Simulation summary

Ta4NBr in P4mm
functional: MACE-MPA-0 (machine-learned potential)
ΔEf: -0.32 eV per atom